Simulation summary

PBEsol ΔSCF on r2SCAN+rVV10 geometries run on hydroxylated monoclinic HfO2(-111), with 2.3 terminal OH and 2.3 bridging OH per nm², Hf atom (in C10H10ClHf; bonded to 10 C and Cl, and to O of the surface) of the adsorbed product of the step O-H* + HfCp2Cl2 → O-Hf(C5H5)2Cl* + HCl, coverage 0.76 per nm² (remark: not checked against measurements; the product may have lower forms; less sure for a transition metal in a compound) finished: core-level Hf 4f7/2 binding-energy shift (relative to Hf bonded to 2 Cl and 10 C in gaseous HfCp2Cl2) = -0.82 eV